crystal	space group	system	functional	result
KNa₂POS₃	Cm	biaxial ε∥ = +4.5%, (001) plane	HSE06+BSE	Eb (lowest direct exciton) 1.235 eV; refractive index n at 589 nm with electron-hole interaction 2.074
RhCuAl₆	Cmmm	-	PBEsol	bulk resistivity at room temperature 10 micro-ohm cm